compound, space group, theory, remark, ΔH_mix relative to Mg₂ZrO₄ (C2/m) and Mg₂TiO₄ (C2/m) [meV atom⁻¹]
Mg4ZrTiO8, P-1, AM05, doubtful: it includes the strain energy of another functional's geometry, 8.126